Simulation summary

Sr2CaP4 (space group Cc)
functional: DFT-PBEsol
calculated widest gap in the density of states around E_F: 0.752 eV
calculated ε(lowest unoccupied) − ε(highest occupied): 0.752 eV